DFT results

amorphous SiO$_2$ surface model (OH coverage = 4.1 nm⁻²), band of the O-H stretch of hydrogen-bonded OH bonded to Si (one mode per cell) at the reacting site after the step O-H* + (O)2Hf(C5H5)(NMe2)* → (O)3Hf(C5H5)* + HNMe2 (earlier: HfCp(NMe2)3 binds at O-H and loses NMe2 as HNMe2, then the grafted group loses NMe2 as HNMe2 to another O-H), computational cell 1.5 nm² in area; PBEsol (remark: not checked against measurements; one small patch, and a learned potential made the glass; the product may have lower forms; rough, from few k-points); IR intensity per cell summed over both in-plane directions 780 km/mol